Calculated properties

crystal  system  functional  remark  result
bare amorphous HfO2  tricarbonyl(trimethylenemethane)ruthenium adsorbed, 1.19 nm² cell  transition-state theory on HSE06-D3(BJ)//r2SCAN+rVV10  not checked against measurements; one patch of a glass that a learned potential made; the adsorbed molecule has a nearly broken bond  Arrhenius activation energy of molecular desorption at 250 °C 1.16 eV; log10 of the rate constant for non-dissociative desorption in s⁻¹ at 150 °C 4.7; log10 of the rate constant for non-dissociative desorption in s⁻¹ at 250 °C 7.4; log10 of the rate constant for non-dissociative desorption in s⁻¹ at 350 °C 9.1; log10 of the rate constant for non-dissociative desorption in s⁻¹ at 450 °C 10.4
bare Ru(0001) surface  tricarbonyl(trimethylenemethane)ruthenium adsorbed on a full inhibitor layer of octylphosphonic acid (bound by OctPO3H2 → PC8H18O3* + ½ H2; 5.7 per nm²), less one molecule per cell,, 1.57 nm² of surface per supercell  transition-state theory on optB88-vdW//r2SCAN+rVV10  not checked against measurements; the reference layer relaxed to a lower form; with estimated vibrations  Arrhenius activation energy of molecular desorption at 250 °C 0.73 eV; log10 of the rate constant for non-dissociative desorption in s⁻¹ at 150 °C 8.9; log10 of the rate constant for non-dissociative desorption in s⁻¹ at 250 °C 10.6; log10 of the rate constant for non-dissociative desorption in s⁻¹ at 350 °C 11.7
a-SiO2 surface terminated by 4.1 Si-CH3 nm⁻²  bis(cyclopentadienyl)ruthenium adsorbed, 1.45 nm² of surface per supercell  transition-state theory on ωB97M-V//r2SCAN+rVV10  not checked against measurements; one patch of a glass that a learned potential made; the slab may have a lower form  Arrhenius activation energy of molecular desorption at 250 °C 0.50 eV; log10 of the rate constant for non-dissociative desorption in s⁻¹ at 150 °C 10.2; log10 of the rate constant for non-dissociative desorption in s⁻¹ at 250 °C 11.4; log10 of the rate constant for non-dissociative desorption in s⁻¹ at 350 °C 12.2; log10 of the rate constant for non-dissociative desorption in s⁻¹ at 450 °C 12.7
bare TiN(100)  tetrakis(tert-butoxo)hafnium adsorbed, 1.78 nm² cell  transition-state theory on rev-vdW-DF2//r2SCAN+rVV10  not checked against measurements  Arrhenius activation energy of molecular desorption at 250 °C 2.87 eV; log10 of the rate constant for non-dissociative desorption in s⁻¹ at 150 °C -8.9; log10 of the rate constant for non-dissociative desorption in s⁻¹ at 250 °C -2.3; log10 of the rate constant for non-dissociative desorption in s⁻¹ at 350 °C 2.1; log10 of the rate constant for non-dissociative desorption in s⁻¹ at 450 °C 5.3